Computed values

compound	symmetry	case	method	remark	work function [eV]	lab value
(11-20) NiAs-type CrTe surface	P6_3/mmc	6.2-Å-thick slab	WC	-	4.3	-
TaC	-	(11-20) surface slab, ≈8 Å thick, Ta → Nb substitution at the outermost Ta sites	PBEsol	-	3.8	-
CrS2	I-42d	(110) surface, 9.0 Å film	LDA	-	5.4	-
(100) orthorhombic ZrNb3 surface	Cmmm	11.5-Å-thick slab	rev-vdW-DF2	-	3.7	-
(100) tetragonal LiTiO2 surface	I4_1/amd	10.2-Å-thick slab	PBE	-	2.2	-
(110) tetragonal MnAl surface	P4/mmm	7.7-Å-thick slab	LDA	-	4.7	-
Ta2O5	-	(010) surface slab, ≈13 Å thick, O → Se substitution at the outermost O sites	PBE	-	4.3	-
(11-20) rhombohedral NaFeO2 surface	R-3m	8.6-Å-thick slab	RPBE	-	2.9	-
PtAl	P4/mmm	(110) surface, 13.7 Å film	PBE	-	4.8	-
GeYSbTe4	-	neutral Sb_{Y} in a sheet, 28 atoms per supercell	rVV10	doubtful	4.1	-
ZrCl	-	two-dimensional structure	WC	-	3.9	-
LaMn2Si2	I4/mmm	(101) surface, 7.4 Å film	PBEsol	-	4.4	-
β-brass (CuZn)	Pm-3m	(110) surface, 10.3 Å film	PBEsol	-	4.8	-
(10-10) beta-Pt2Si surface	-	22.5-Å-thick slab	r²SCAN	-	5.1	Pt2Si (I4/mmm): work function 5.6 eV (approximate mid-value of reported values)
Zr	-	(10-10) surface slab, ≈11 Å thick, Zr → Ta substitution at the outermost Zr sites	PBE	-	4.1	-
(0001) trigonal Ir2Ni surface	P-3m1	12.8-Å-thick slab	PBE	-	5.5	-